optB88-vdW//rev-vdW-DF2 run on the reaction Mo(CO)6* → Mo(CO)5* + CO* on Si-terminated tetragonal MoSi2(112) precovered with 3.6 N(CH3)2 per nm², 1.65 nm² cell (remark: the same calculation in rev-vdW-DF2 missed its lab check on clean surfaces' barriers) finished: energy barrier for the surface reaction from the adsorbed initial state = 1.74 eV, TS energy vs. gas-phase reactant = 1.13 eV
optB88-vdW//rev-vdW-DF2 run on reaction Hf(MeCp)2* → Hf(cyclo[C(CH2)CHCHCHCH])(MeCp)* + H* on Hf/N-terminated HfN(100) (remark: the same calculation in rev-vdW-DF2 missed its lab check; the barrier may be too low, as DFT didn't follow the whole path) finished: energy barrier for the surface reaction from the adsorbed initial state = 0.55 eV
rev-vdW-DF2 run on the reaction AlI* → Al* + I* on Al-terminated D023-ZrAl3(110) (remark: this method missed its lab check) finished: energy barrier for the surface reaction from the adsorbed initial state = 0.19 eV, TS energy vs. gas-phase reactant = -1.84 eV
optB88-vdW//rev-vdW-DF2 run on the reaction HCOOH* → HCOO* + H* on Ir(211) precovered with 1.8 CH2CHCH2 per nm², 1.09 nm² cell (remark: the same calculation in rev-vdW-DF2 missed its lab check on clean surfaces' barriers; the barrier may be too low, as DFT didn't follow the whole path) finished: energy barrier for the surface reaction from the adsorbed initial state = 0.25 eV, reverse barrier height, Eb,rev, from products at infinite separation on the surface = 1.41 eV, transition-state energy relative to that on the clean surface, both referenced to the gas phase = 0.03 eV
r²SCAN+rVV10//rev-vdW-DF2 run on reaction RuCp2* → Ru(cyclo[CCHCHCHCH])(Cp)* + H* on Ru(10-15) precovered with 11.8 H per nm², 1.69 nm² of surface per periodic cell (remark: the same calculation in rev-vdW-DF2 missed its lab check on clean surfaces' barriers; an adsorbate's ring lies on the surface, and has nearly left its metal) finished: energy barrier for the surface reaction from the adsorbed initial state = 0.49 eV
rev-vdW-DF2 run on elementary step CH3(ads) → CH2(ads) + H(ads) on CoSi(100) terminated by both Co and Si, at CH3 precoverage of 6.8 nm⁻², 1.17 nm² of surface per periodic cell (remark: this method missed its lab check on clean surfaces' barriers; the layer rearranges into a higher form than its reference, and a lower one may exist) finished: energy barrier for the surface reaction from the adsorbed initial state = 0.43 eV, reverse barrier height, Eb,rev, from products at infinite separation on the surface = 0.10 eV
rev-vdW-DF2 run on bond scission step AlI3* → AlI2* + I* on the Al/Ir-terminated (110) facet of IrAl at an initial coverage of 9.8 F* per nm², 1.02 nm² of surface per periodic cell (remark: this method missed its lab check on clean surfaces' barriers; the surface itself rearranges; the layer rearranges into a higher form than its reference, and a lower one may exist; an adsorbate has partly split; it may split as it lands; a ligand has nearly left the adsorbed molecule; the layer has a lower arrangement that the search missed; the barrier may be too high, as the path starts above the reactants' lowest state; the saddle has no imaginary mode on a rigid slab; the search may have missed a lower arrangement of the layer; may include a further rebuilding of the surface) finished: energy barrier for the surface reaction from the adsorbed initial state = 0.42 eV
rev-vdW-DF2 run on the reaction Al(N(CH3)2)2* → Al(N(CH3)2)* + N(CH3)2* on Al-terminated θ-CuAl2(001) precovered with 13.7 O per nm², 1.46 nm² cell (remark: this method missed its lab check on clean surfaces' barriers; the surface itself rearranges; the layer rearranges into a lower form than its reference; the layer has a lower arrangement that the search missed; the saddle has no imaginary mode on a rigid slab; counts from the reactant's rearranged layer; may include a further rebuilding of the surface) finished: energy barrier for the surface reaction from the adsorbed initial state = 0.18 eV
r²SCAN+rVV10//rev-vdW-DF2 run on elementary step CH2C* → CH2* + C* on RuAl(110) with mixed Al/Ru termination (remark: the same calculation in rev-vdW-DF2 missed its lab check; the slab's lower magnetic state isn't used) finished: energy barrier for the surface reaction from the adsorbed initial state = 1.66 eV
optB88-vdW//rev-vdW-DF2 run on bond scission in Ti(CH3)Cl3* giving TiCl3* and CH3* on the Al-terminated (110) facet of Al3Ti bearing 17.1 Al adatoms per nm², 1.4 nm² of surface per periodic cell (remark: the same calculation in rev-vdW-DF2 missed its lab check on clean surfaces' barriers; the path may rise further; only an estimate, as no saddle converged) finished: energy barrier for the surface reaction from the adsorbed initial state = 0.15 eV, TS energy vs. gas-phase reactant = -0.44 eV
rev-vdW-DF2 run on reaction NH* → H* + N* on Si-terminated HfSi(210) (axes b < c < a) (remark: this method missed its lab check) finished: energy barrier for the surface reaction from the adsorbed initial state = 1.64 eV
optB88-vdW//rev-vdW-DF2 run on the reaction SiHF* → SiF* + H* on Co/Si-terminated CoSi2(110) (remark: the same calculation in rev-vdW-DF2 missed its lab check) finished: energy barrier for the surface reaction from the adsorbed initial state = 0.31 eV